{"formula": "AgIn", "sg": "C2/m", "xc": "DFT-r2SCAN", "Ag-site Vzz [×10²¹ V/m²]": 3.42, "η of the EFG at Ag": 0.59, "In-site Vzz [×10²¹ V/m²]": 12.4, "η of the EFG at In": 0.36, "absolute value of the nuclear quadrupole coupling constant of indium [MHz]": 231, "In NQR frequency ν_NQR (highest line) [MHz]": 38.1}
{"formula": "Re3Se4Br", "sg": "P21/c", "xc": "DFT-r2SCAN", "Br-site Vzz [×10²¹ V/m²]": 38.1, "η of the EFG at Br": 0.76, "absolute value of the nuclear quadrupole coupling constant of bromine [MHz]": 284, "Br NQR frequency ν_NQR (highest line) [MHz]": 155}
{"formula": "Zr4NiZn", "sg": "I422", "xc": "DFT-r2SCAN", "Zr-site Vzz [×10²¹ V/m²]": -8.40, "η of the EFG at Zr": 0.04, "absolute value of the nuclear quadrupole coupling constant of zirconium [MHz]": 35.7, "Zr NQR frequency ν_NQR (highest line) [MHz]": 10.7, "Ni-site Vzz [×10²¹ V/m²]": 0.33, "η of the EFG at Ni": 0.00}
{"formula": "Sc2Pt2Zn3", "sg": "C2/m", "xc": "DFT-r2SCAN", "Sc-site Vzz [×10²¹ V/m²]": -2.49, "η of the EFG at Sc": 0.30, "absolute value of the nuclear quadrupole coupling constant of scandium [MHz]": 13.3, "Sc NQR frequency ν_NQR (highest line) [MHz]": 2.82}
{"formula": "NaSbBr2Cl4", "sg": "P4_2/m", "xc": "r2SCAN+rVV10", "Cl-site Vzz [×10²¹ V/m²]": 23.9, "η of the EFG at Cl": 0.12, "absolute value of the nuclear quadrupole coupling constant of chlorine [MHz]": 47.1, "Cl NQR frequency ν_NQR (highest line) [MHz]": 23.6}
{"formula": "Na4PoS", "sg": "I4_1/amd", "xc": "r2SCAN+rVV10", "Na-site Vzz [×10²¹ V/m²]": -0.34, "η of the EFG at Na": 0.33, "absolute value of the nuclear quadrupole coupling constant of sodium [MHz]": 0.852, "Na NQR frequency ν_NQR (highest line) [MHz]": 0.433, "Po-site Vzz [×10²¹ V/m²]": -7.57, "η of the EFG at Po": 0.00}
{"formula": "FrSeO2F", "sg": "P2_1/m", "xc": "DFT-r2SCAN", "Fr-site Vzz [×10²¹ V/m²]": -4.58, "η of the EFG at Fr": 0.75, "Se-site Vzz [×10²¹ V/m²]": -39.1, "η of the EFG at Se": 0.84, "O-site Vzz [×10²¹ V/m²]": 12.3, "η of the EFG at O": 0.48}
{"formula": "Rh2HfSn", "sg": "I4/mmm", "xc": "DFT-r2SCAN", "Rh-site Vzz [×10²¹ V/m²]": -4.72, "η of the EFG at Rh": 0.00, "Hf-site Vzz [×10²¹ V/m²]": -4.86, "η of the EFG at Hf": 0.00, "absolute value of the nuclear quadrupole coupling constant of hafnium [MHz]": 396, "Hf NQR frequency ν_NQR (highest line) [MHz]": 84.8}